Computed values

formula, space group, system, method, spin-up minus spin-down electron count in the atom's Voronoi cell [electrons]
4H-SiC, P63mc, "Pt on Si's site, 4H polytype, charge -1, spin 3/2, on the hexagonal site of Si, about C3v symmetry, nucleus: Si with 4 C at 1.84 to 1.90 Å, 3.11 Å from the atom with the most spin, mean of 3 alike", r²SCAN on HSE06 geometries, 0.021